{"compound": "amorphous InGaZnO4", "system": "O atom (neighbours Ga at 1.89 Å (which has 4 O), Zn at 2.04 Å (4 O), In at 2.19 Å (5 O), In at 2.36 Å (6 O)), defect-free, quenched sample 1", "method": "r2SCAN ΔSCF", "remark": "not checked against measurements; a learned potential made the glass", "O 1s binding energy relative to the average for oxygen in the defect-free film [eV]": 0.30}